Computed values

Formula  System  Method  Result
pristine Pt(111) after an uptake of 1.2 Cl atoms nm⁻²  recoil ejection of Cl from the surface, one trajectory with 3.014 eV imparted along the outward normal to the topmost atom, Cl, held to the surface by 3 Cl-Pt bonds, 0.80 nm² surface cell at 0 K  r2SCAN molecular dynamics  instantaneous E_k of Cl in the surface-normal direction at 14.49 fs 2.44 eV; instantaneous E_k of Cl in the surface-normal direction at 27.71 fs 1.69 eV; instantaneous E_k of Cl in the surface-normal direction at 47.81 fs 0.92 eV; instantaneous E_k of Cl in the surface-normal direction at 73.92 fs 0.51 eV; instantaneous E_k of Cl in the surface-normal direction at 105.18 fs 0.34 eV
surface obtained by adding 3.1 HCl units per nm² to clean Ge(100) with p(2×2) dimer buckling  recoil ejection of Cl from the surface, single trajectory, topmost Cl bonded to 1 surface Ge atom and given 4.051 eV of kinetic energy along the outward normal, 1.28 nm² supercell, T = 0 K  r2SCAN molecular dynamics  instantaneous E_k of Cl in the surface-normal direction at 13.11 fs 3.09 eV; instantaneous E_k of Cl in the surface-normal direction at 26.3 fs 2.06 eV; instantaneous E_k of Cl in the surface-normal direction at 41.7 fs 1.31 eV; instantaneous E_k of Cl in the surface-normal direction at 61.5 fs 0.83 eV; instantaneous E_k of Cl in the surface-normal direction at 87.9 fs 0.55 eV